Within r2SCAN molecular dynamics, one impact of a neutral 75 eV Ar atom on F-terminated Si(100)-(2×1) (one F per dimer atom) (normal incidence, b = 1.31 Å and 0.63 Å to Si atoms at 2.5 Å and 3.9 Å below the top respectively, Ts = 0 K) (remark: the slab is thin for this impact; one trajectory, not a mean) is found to have an end-of-run kinetic energy of the non-escaping atoms at t = 551 fs of 2.82 eV, an increase in potential energy at the end of the 551 fs run of 19.63 eV and an energy dissipated by the damping representing the surrounding solid by the end of the 551 fs run of 51.57 eV.